Computed values

Within r2SCAN+rVV10, HfCl4 adsorbed on a full inhibitor layer of 1-hexene (bound by BuCHCH2 → C6H11* + ½ H2; 2.7 per nm²) on bare Cu(111) (1.48 nm² cell) is found to have a nearest-neighbor distance from the molecule's Hf to inhibitor H of 3.09 Å, a Hf height of the precursor above the pristine layer's top heavy atom of 0.5 Å and a sum of the Bader net atomic charges over the adsorbed molecule of -0.02 e.